Computed values

Crystal, Symmetry, Method, Density of states within about 0.4 eV of the Fermi level [states/eV per atom]
lanthanum zinc lead silicide La2Zn6Pb3Si, #187, revTPSS, 0.488